Formula	Functional	Remark	Result
Cl replacing one S atom in an isolated Janus WSSe monolayer of 2H type	rev-vdW-DF2	not checked against measurements	formation energy of the neutral defect, referenced to Cl2 gas and α-S 1.50 eV
free-standing pentagonal PdSe2 ML with F on one Se site	r2SCAN+rVV10	a lower bound, as the guest's own compounds aren't counted; not checked against measurements	defect formation energy in the neutral charge state, Se-rich limit, F2 gas as the F reservoir -0.88 eV; defect formation energy in the neutral charge state, Pd-rich limit, F2 gas as the F reservoir -1.14 eV
Br on S's site in free-standing monolayer GaS	rev-vdW-DF2	not checked against measurements	neutral formation energy referenced to solid Br and α-S 1.68 eV
Ge-for-W substitution in a freestanding 2H-phase WS2 monolayer	rev-vdW-DF2	not checked against measurements	formation energy when neutral (from diamond-structure Ge and bcc W) 5.16 eV
Pt adatom on free-standing monolayer black phosphorus	HSE06	a hybrid suits the metal reservoir poorly; not checked against measurements	formation enthalpy of the neutral defect with respect to fcc Pt 0.54 eV
S on N's site in free-standing monolayer h-BN	r2SCAN+rVV10	depends on the cell's size; a lower bound, as the guest's own compounds aren't counted; not checked against measurements	neutral-state formation energy at B-rich chemical potentials, with alpha-phase sulfur as the S source 2.29 eV; neutral-state formation energy at N-rich chemical potentials, with alpha-phase sulfur as the S source 4.98 eV
free-standing 2H-phase WSe2 monolayer with one Se atom replaced by CH	rev-vdW-DF2	depends on the cell's size; not checked against measurements	formation energy when neutral (from graphite, H2 gas and solid Se) 1.93 eV
intralayer S interstitial in freestanding monolayer 2H-MoS2 under 2% biaxial tensile strain	r2SCAN+rVV10	the same atoms are lower as another defect; not checked against measurements	charge-neutral formation energy, α-S reference 5.32 eV; E^f(q = 0) at the Mo-rich limit 6.69 eV; E^f(q = 0) at the S-rich limit 5.32 eV
an adatom of Cl on free-standing monolayer 1T-ZrSe2	r2SCAN+rVV10	depends on the cell's size; not checked against measurements	formation energy of the neutral defect relative to gas-phase Cl2 -0.13 eV
free-standing 2H-phase MoTe2 monolayer with one Te atom replaced by NH	r2SCAN+rVV10	a lower bound, as the guest's own compounds aren't counted; not checked against measurements	zero-charge formation energy under molybdenum-rich conditions, with nitrogen from N2 gas and hydrogen from H2 gas -0.66 eV; zero-charge formation energy under tellurium-rich conditions, with nitrogen from N2 gas and hydrogen from H2 gas -0.33 eV
NH group replacing one Se atom in a suspended 1T-PtSe2 monolayer	r2SCAN+rVV10	not checked against measurements	formation energy when neutral (from N2 gas, H2 gas and solid Se) 1.27 eV
freestanding 1T-PtS2 monolayer with one S adatom	rev-vdW-DF2	depends on the cell's size; not checked against measurements	charge-neutral formation energy, α-S reference 0.56 eV; E^f(q = 0) at the Pt-rich limit 1.06 eV; E^f(q = 0) at the S-rich limit 0.56 eV
Se substitutional at the S site of freestanding single-layer 1T-HfS2	rev-vdW-DF2	a lower bound, as the guest's own compounds aren't counted; not checked against measurements	zero-charge defect formation energy, hafnium-rich growth conditions, solid Se as reference phase -1.91 eV; zero-charge defect formation energy, sulfur-rich growth conditions, solid Se as reference phase 0.45 eV
Zn on In's site in free-standing monolayer InSe	rev-vdW-DF2	not checked against measurements	formation energy when neutral (from hcp Zn and solid In) 0.72 eV
free-standing 2H-phase MoSe2 monolayer with one Se atom replaced by OH	rev-vdW-DF2	a lower bound, as the guest's own compounds aren't counted; not checked against measurements	zero-charge formation energy under molybdenum-rich conditions, with oxygen from O2 gas and hydrogen from H2 gas -1.54 eV; zero-charge formation energy under selenium-rich conditions, with oxygen from O2 gas and hydrogen from H2 gas -0.62 eV
S on Mo's site in free-standing monolayer MoSSe (Janus 2H)	rev-vdW-DF2	not checked against measurements	formation energy when neutral (from α-S and bcc Mo) 5.43 eV
Cl on an outer site of N in free-standing monolayer MoSi2N4	HSE06	not checked against measurements	formation energy when neutral (from Cl2 gas and N2 gas) 3.74 eV
Re_W defect in a free-standing WSi2N4 monolayer	rev-vdW-DF2	depends on the cell's size; not checked against measurements	E_form (neutral, hcp Re and bcc W references) 2.56 eV
As substitutional at the Sn site of freestanding single-layer 1T-SnS2	rev-vdW-DF2	a lower bound, as the guest's own compounds aren't counted; not checked against measurements	zero-charge defect formation energy, tin-rich growth conditions, solid As as reference phase 1.65 eV; zero-charge defect formation energy, sulfur-rich growth conditions, solid As as reference phase 0.54 eV
lone H adatom on free-standing phosphorene-like (puckered) monolayer GeS	rev-vdW-DF2	not checked against measurements	formation energy of the neutral defect relative to gas-phase H2 1.17 eV
freestanding 1T-ZrS2 monolayer with one Al adatom	rev-vdW-DF2	depends on the cell's size; not checked against measurements	formation enthalpy of the neutral defect with respect to fcc Al 0.53 eV
Te substitutional at the Se site of freestanding single-layer 1T-HfSe2	rev-vdW-DF2	a lower bound, as the guest's own compounds aren't counted; not checked against measurements	zero-charge defect formation energy, hafnium-rich growth conditions, solid Te as reference phase -1.07 eV; zero-charge defect formation energy, selenium-rich growth conditions, solid Te as reference phase 0.84 eV